DFT results

At the B2GP-PLYP-D3(BJ)//ωB97X-D3(BJ) level, the gas-phase dissociation Hf(NCO) → Hf + NCO (remark: not checked against measurements; an atom's spin-orbit lowering may be too small) shows a bond dissociation energy at 0 K of 5.42 eV.